Computed values

Within r2SCAN, against HSE06's band edges, the Kᵢ defect in Hf₂ON₂ [P1] is found to have a donor ionization energy of 0.33 eV and a deepest defect level measured from the nearest band edge of 0.33 eV. Interstitial Cu in La4Ga6O15 [Ima2] was studied in r2SCAN, against HSE06's band edges, where its donor ionization energy equals 1.18 eV, its deepest defect level measured from the nearest band edge equals 2.16 eV and its acceptor ionisation energy (EA − EV) equals 3.55 eV. The Mn(Ti) defect in lead titanium oxide Pb₄TiO₆ [Cc] was studied in r2SCAN, against HSE06's band edges, where its donor ionization energy equals 1.70 eV, its acceptor ionisation energy (EA − EV) equals 1.62 eV, its deepest defect level measured from the nearest band edge equals 1.62 eV, its defect-related photoluminescence (PL) peak energy equals 0.39 eV and its defect capture barrier Eb (classical) equals 0.03 eV. Interstitial Na in Mg2C3 [Pnnm] was studied in a hydrogen-like model (on r2SCAN's band mass) (remark: a hydrogen-like estimate), where its donor ionization energy equals 0.08 eV and its deepest defect level measured from the nearest band edge equals 0.08 eV. Within r2SCAN+rVV10, against HSE06's band edges, the Cdᵢ defect in Ag₂CdSiSe₃S [Cm] is found to have a donor ionization energy of 0.40 eV and a deepest defect level measured from the nearest band edge of 0.56 eV. The B(Si) defect in BaSiN₂ [Cmce] was studied in r2SCAN, against HSE06's band edges, where its donor ionization energy equals 3.61 eV, its deepest defect level measured from the nearest band edge equals 0.85 eV and its depth of the impurity acceptor level above the top of the valence band equals 0.85 eV. S vacancy in Lu2CdS4 [Fd-3m] was studied in r2SCAN+rVV10, against HSE06's band edges, where its donor ionization energy equals 0.62 eV and its deepest defect level measured from the nearest band edge equals 0.62 eV. Within r2SCAN+rVV10, against HSE06's band edges, the Sb(S) defect in AgGaTeS [Cc] is found to have a donor ionization energy of 1.43 eV, an acceptor ionisation energy (EA − EV) of 0.83 eV and a deepest defect level measured from the nearest band edge of 0.80 eV. Al on Si's site in MgCdSi2P4 [I-4] was studied in r2SCAN, against HSE06's band edges, where its donor ionization energy equals 1.84 eV, its acceptor ionisation energy (EA − EV) equals 0.27 eV and its deepest defect level measured from the nearest band edge equals 0.27 eV. The Gaᵢ defect in Mg₄Se₃S [R3m] was studied in a hydrogen-like model (on r2SCAN+rVV10's band mass) (remark: a hydrogen-like estimate), where its donor ionization energy equals 0.07 eV. Within a hydrogen-like model (on r2SCAN's band mass), the Alᵢ defect in Cu₂HgSnSe₃S [Cm] (remark: a hydrogen-like estimate) is found to have a donor ionization energy of 0.01 eV and a deepest defect level measured from the nearest band edge of 0.05 eV. Within r2SCAN+rVV10, against HSE06's band edges, the Znᵢ defect in magnesium mercury telluride Mg₂HgTe₃ [Cc] is found to have a donor ionization energy of 0.54 eV and a deepest defect level measured from the nearest band edge of 0.60 eV. Within r2SCAN, against HSE06's band edges, the Hᵢ defect in barium tin oxide BaSn₃O₄ [P-62c] is found to have a donor ionization energy of 0.85 eV, a deepest defect level measured from the nearest band edge of 0.85 eV, an acceptor ionisation energy (EA − EV) of 1.72 eV and a formation energy of H_i⁺ at the VBM of 0.07 eV. Interstitial Cu in InGa2AlO6 [C2/c] was studied in a hydrogen-like model (on r2SCAN's band mass) (remark: a hydrogen-like estimate), where its donor ionization energy equals 0.04 eV. The Beᵢ defect in Ag₂CdSnSe₂S₂ [C2] was studied in r2SCAN+rVV10, against HSE06's band edges, where its donor ionization energy equals 0.35 eV and its deepest defect level measured from the nearest band edge equals 0.35 eV. Within a hydrogen-like model (on r2SCAN's band mass), the Alᵢ defect in orthorhombic Ru₂Si₃ (remark: a hydrogen-like estimate) is found to have a donor ionization energy of 0.00 eV and a deepest defect level measured from the nearest band edge of 0.04 eV. C on P's site in beta-CdP2 [P43212] was studied in r2SCAN, against HSE06's band edges, where its donor ionization energy equals 1.69 eV, its acceptor ionisation energy (EA − EV) equals 0.61 eV and its deepest defect level measured from the nearest band edge equals 0.61 eV. Within a hydrogen-like model (on r2SCAN's band mass), the Agᵢ defect in ZnBeSi₂N₄ [I-4] (remark: a hydrogen-like estimate) is found to have a donor ionization energy of 0.07 eV. The Znᵢ defect in Ag₂CuPS₄ [I-4] was studied in r2SCAN, against HSE06's band edges, where its donor ionization energy equals 1.10 eV and its deepest defect level measured from the nearest band edge equals 1.10 eV. Within r2SCAN, against HSE06's band edges, the Iᵢ defect in barium scandium oxide Ba₃Sc₄O₉ [R-3m] is found to have a donor ionization energy of 3.13 eV, an acceptor ionisation energy (EA − EV) of 2.10 eV and a deepest defect level measured from the nearest band edge of 2.10 eV. Within r2SCAN+rVV10, against HSE06's band edges, the Cᵢ defect in bismuth selenide Bi₂Se₃ [C2/m] is found to have a donor ionization energy of 0.25 eV and a deepest defect level measured from the nearest band edge of 0.32 eV. The Seᵢ defect in Si(CN₂)₂ [Pn-3m] was studied in r2SCAN, against HSE06's band edges, where its donor ionization energy equals 4.25 eV, its acceptor ionisation energy (EA − EV) equals 2.86 eV and its deepest defect level measured from the nearest band edge equals 2.71 eV. The Cu(Zn) defect in wurtzite ZnO [P6₃mc] was studied in r2SCAN, against HSE06's band edges, where its donor ionization energy equals 1.57 eV and its deepest defect level measured from the nearest band edge equals 0.95 eV. The Cr(Al) defect in Al₂GeTe [I-42d] was studied in r2SCAN, against HSE06's band edges, where its donor ionization energy equals 1.40 eV, its acceptor ionisation energy (EA − EV) equals 0.90 eV and its deepest defect level measured from the nearest band edge equals 0.74 eV.